Calculated properties

(11-20) Nb4C2SiGe surface (space group P-6m2), 4.8 Å film
functional: HISS
remark: doubtful: it includes the strain energy of another functional's geometry
surface energy: 2.54 J m⁻²